First-principles data

| Compound | Symmetry | Case | Method | Remark | Result |
|---|---|---|---|---|---|
| MoCoP | Pnma | - | LDA | doubtful: it includes the strain energy of another functional's geometry | ΔEf -0.68 eV atom⁻¹ |
| tetragonal Ta4WMo | P4/mmm | (110) surface, slab thickness = 6.8 Å | HSE12s+SOC | doubtful: it includes the strain energy of another functional's geometry | surface energy σ 3.02 J/m^2 |
| cubic ScRhCuAl | F-43m | (110) surface, slab thickness = 6.5 Å | HSE06 | - | electronic density of states near the Fermi level (within about 0.2 eV) 0.485 states/eV per atom |
| V6Hg2N | P4/mmm | - | r²SCAN | - | electronic density of states near the Fermi level (within about 0.4 eV) 0.913 states/eV per atom |
| L12 Fe3Ga | - | cobalt atom occupying a gallium lattice site (Co_Ga), site fraction 1/8 | GGA-PBEsol | - | lattice parameter along the a axis 3.589 Å; average nearest-neighbor distance at the 12-coordinate dopant site 2.526 Å; per-atom volume change ΔV/V0 -0.751 % |
| Mn2RuSn | F-43m | (110) surface, 6.4 Å film | HSE06 | - | electronic density of states near the Fermi level (within about 0.2 eV) 0.317 states/eV per atom; spin polarisation near the Fermi level 65.15 %; maximum local spin moment 4.255 Bohr magnetons |
| rhombohedral InGa5NP4As | R3 | - | GFN1-xTB (tight binding) | - | average volume per atom 21.4 Å³/atom |
| trigonal SrSn2Te3 | P-3m1 | neutral tellurium-on-tin antisite (Te_Sn), 24-atom host supercell, chemical potentials taken from the elemental phases | HSE06 | doubtful: it includes the strain energy of another functional's geometry | formation enthalpy 2.08 eV |